DFT results

Calculations on a neutral gallium vacancy in Mn2GaAl2Ge in P4mm (24-atom supercell, referenced to the pure elements) with DFT (PBE) yield an energy of formation of 2.33 eV.

Calculations on a neutral Al interstitial in Al3As2Sb in P3m1 (48-atom cell, from the pure elements) with DFT (PBEsol) (remark: doubtful) yield an energy of formation of 1.97 eV.

With DFT (PBE), we obtain for a neutral O interstitial in LaYO3 in P3m1 (30-atom cell, from the pure elements) (remark: doubtful: it includes the strain energy of another functional's geometry) an energy of formation of 0.82 eV.

With DFT (PBEsol), we obtain for a neutral interstitial oxygen atom in ordered Hf0.25Ti0.75N in C2/m (32-atom supercell, referenced to the pure elements) an energy of formation of 1.22 eV.

Calculations on a neutral carbon vacancy in anti-CdI2-type CTa2 (C-rich environment, 27 atoms per supercell) with DFT (r2SCAN) (remark: doubtful: it includes the strain energy of another functional's geometry) yield an energy of formation of 3.50 eV.

With DFT (PBEsol), we obtain for a neutral interstitial lithium atom in CuAu-ordered Ga0.5Al0.5N in P-4m2 (32-atom supercell, referenced to the pure elements) an energy of formation of 2.12 eV.

With DFT (r2SCAN), we obtain for a neutral nitrogen vacancy (site 3 of 5) in In6N5P in P3m1 (36-atom supercell, referenced to the pure elements) an energy of formation of 1.37 eV.

With DFT (PBE), we obtain for a neutral cesium vacancy in CsSb2S4 in P-1 (28-atom supercell, referenced to the pure elements) an energy of formation of 3.11 eV.

Calculations on a neutral silicon vacancy (next to 4 Si) in ordered Sn0.25Si0.75 in P-4m2 (Si-rich environment, 32 atoms per supercell) with DFT (PBE) (remark: doubtful) yield an energy of formation of 3.19 eV.

Calculations on a neutral interstitial oxygen atom in trigonal Te (27-atom supercell, referenced to the pure elements) with PBE+D3(BJ) (remark: doubtful) yield an energy of formation of -0.66 eV.

Calculations on a neutral yttrium vacancy in LaYAl2O6 in Imm2 (40-atom supercell, referenced to the pure elements) with MACE-MPA-0+D3(BJ) (machine-learned potential) yield an energy of formation of 11.88 eV.

Calculations on a neutral zinc vacancy (next to 3 S and 1 Se) in Cd2Zn2S3Se in P3m1 (32-atom supercell, referenced to the pure elements) with PET-OMAD-S (machine-learned potential) yield an energy of formation of 3.25 eV.

With r2SCAN+D3(BJ)-ATM, we obtain for a neutral selenium antisite on the tellurium site (site 1 of 2) in Zn5SSe2Te2 in Cm (30-atom supercell, referenced to the pure elements) (remark: doubtful: it includes the strain energy of another functional's geometry) an energy of formation of -0.76 eV.

Calculations on a neutral tellurium vacancy (next to 3 Nb) in NbMoTe4 in P-6m2 (24-atom supercell, referenced to the pure elements) with PET-OMAD-S (machine-learned potential) (remark: doubtful: it includes the strain energy of another functional's geometry) yield an energy of formation of 2.51 eV.

Calculations on a neutral tantalum vacancy (site 2 of 2) in 4Hb-TaSe2 in P63/mmc (Se-rich environment, 36 atoms per supercell) with optB88-vdW (remark: doubtful: it includes the strain energy of another functional's geometry) yield an energy of formation of 1.40 eV.

With DFT (r2SCAN), we obtain for a neutral Si vacancy in alpha-cristobalite SiO2 in P41212 (24-atom cell, Si-rich) (remark: doubtful: it includes the strain energy of another functional's geometry) an energy of formation of 16.91 eV.

With SevenNet-l3i5 (machine-learned potential), we obtain for a neutral sulfur vacancy (site 3 of 3) in WVS3Se in P3m1 (24-atom supercell, referenced to the pure elements) (remark: doubtful: it includes the strain energy of another functional's geometry) an energy of formation of 1.76 eV.

With PET-OMat-S (machine-learned potential), we obtain for a neutral bromine self-interstitial in rock-salt AgBr (Ag-rich environment, 32 atoms per supercell) an energy of formation of 1.56 eV.

With r2SCAN+rVV10, we obtain for a neutral Co vacancy in FeCo2Pt in Pmmm (32-atom cell, from the pure elements) (remark: doubtful: it includes the strain energy of another functional's geometry) an energy of formation of 1.33 eV.

Calculations on a neutral copper vacancy (11-fold site) in LaPdCu4 in R3m (24-atom supercell, referenced to the pure elements) with MACE-MPA-0 (machine-learned potential) yield an energy of formation of 0.84 eV.

Calculations on a neutral Ta-on-Hf antisite in HfTa2C3 in I4/mmm (30-atom cell, from the pure elements) with DFT (PBE) (remark: doubtful: it includes the strain energy of another functional's geometry) yield an energy of formation of 0.75 eV.

With PBE+D3(BJ), we obtain for a neutral tungsten vacancy in WMoS2Se2 in P-6m2 (24-atom supercell, referenced to the pure elements) an energy of formation of 6.30 eV.

With r2SCAN+rVV10, we obtain for a neutral arsenic vacancy (site 1 of 2) in B3As2Sb in P3m1 (24-atom supercell, referenced to the pure elements) (remark: doubtful: it includes the strain energy of another functional's geometry) an energy of formation of 4.65 eV.

Calculations on a neutral Au vacancy (next to 6 Ag and 6 Au) in Ag3Au5 in I4/mmm (32-atom cell, Au-rich) with SevenNet-0 (machine-learned potential) yield an energy of formation of 0.63 eV.

Calculations on a neutral selenium vacancy (site 2 of 4) in Hf3SSe4Te in P3m1 (36-atom supercell, referenced to the pure elements) with PBE+D3(BJ) yield an energy of formation of 3.96 eV.

Calculations on a neutral carbon antisite on the nitrogen site in HfZrCN in P3m1 (36-atom supercell, referenced to the pure elements) with DFT (r2SCAN) yield an energy of formation of 2.17 eV.

Calculations on a neutral copper antisite on the lithium site in LiAuCuIn in F-43m (32-atom supercell, referenced to the pure elements) with SevenNet-l3i5 (machine-learned potential) yield an energy of formation of 0.90 eV.

Calculations on a neutral palladium vacancy (next to 5 Al, 6 Pd and 2 Si) in Pd4Al3Si in R3 (32-atom supercell, referenced to the pure elements) with DFT (PBE) yield an energy of formation of 2.00 eV.

With DFT (PBEsol), we obtain for a neutral oxygen vacancy (site 3 of 4) in ZnSiO3 in Imm2 (30-atom supercell, referenced to the pure elements) (remark: doubtful) an energy of formation of 6.11 eV.

With MACE-MPA-0 (machine-learned potential), we obtain for a neutral lanthanum vacancy in hexagonal La2O3 (La-rich environment, 30 atoms per supercell) an energy of formation of 11.03 eV.

Calculations on a neutral interstitial oxygen atom in Ta6CN2 in P312 (27-atom supercell, referenced to the pure elements) with revTPSS (remark: doubtful: it includes the strain energy of another functional's geometry) yield an energy of formation of -1.35 eV.

With DFT (PBE), we obtain for a neutral aluminum vacancy in Zr10Al6O in P-31m (34-atom supercell, referenced to the pure elements) an energy of formation of 2.16 eV.